[PBE] NiRb2F6 (#225), (110) surface plane, 11.9 Å thick (remark: doubtful: it includes the strain energy of another functional's geometry): surface energy = 0.19 J/m²
[EAM (force field)] L10 PdNi (P4/mmm), (110) surface, 7.5 Å film: surface energy = 1.64 J/m²
[PBE+D3(BJ)] In2CuAgS4 (#82), (100) surface plane, 5.6 Å thick (remark: doubtful: it includes the strain energy of another functional's geometry): surface energy = 1.00 J/m²
[MACE-MPA-0 (machine-learned potential)] NbTaAsP (#156), (11-20) surface plane, 5.1 Å thick: surface energy = 1.74 J/m²
[LAK] RuNiSi2 (Pmn21), (010) surface, 10.9 Å film (remark: doubtful: it includes the strain energy of another functional's geometry): surface energy = 2.64 J/m²
[PBE+D3] AlGaInSb3 (#156), (11-20) surface plane, 4.4 Å thick (remark: doubtful: it includes the strain energy of another functional's geometry): surface energy = 0.52 J/m²
[PBEsol] O3-MoLiO2, (11-20) surface plane, 4.1 Å thick: surface energy = 1.94 J/m²
[optB86b-vdW] InSb (#59), (010) surface plane, 9.1 Å thick (remark: doubtful: it includes the strain energy of another functional's geometry): surface energy = 0.52 J/m²
[PBE+D3(BJ)] wurtzite CdSe (P63mc), (11-20) surface, 8.6 Å film: surface energy = 0.43 J/m²
[LDA] Ni2In-type NiMnGe, (11-20) surface plane, 6.1 Å thick (remark: doubtful: it includes the strain energy of another functional's geometry): surface energy = 2.05 J/m²
[PW91] Al2CuCo (#123), (110) surface plane, 6.0 Å thick (remark: doubtful: it includes the strain energy of another functional's geometry): surface energy = 1.55 J/m²
[PET-MAD-S 1.6 (machine-learned potential)] Cd3SSe2 (P-3m1), (11-20) surface, 5.9 Å film: surface energy = 0.75 J/m²
[PBEsol] PdPtSi2 (#31), (100) surface plane, 7.1 Å thick (remark: doubtful: it includes the strain energy of another functional's geometry): surface energy = 1.63 J/m²
[PET-MAD-S 1.6 (machine-learned potential)] PbSc3 (#139), (100) surface plane, 6.5 Å thick: surface energy = 1.24 J/m²
[PBE] MoWSi4 (#123), (110) surface plane, 4.6 Å thick: surface energy = 2.15 J/m²
[PBE] SnCuNi2 (#40), (100) surface plane, 6.4 Å thick (remark: doubtful: it includes the strain energy of another functional's geometry): surface energy = 0.99 J/m²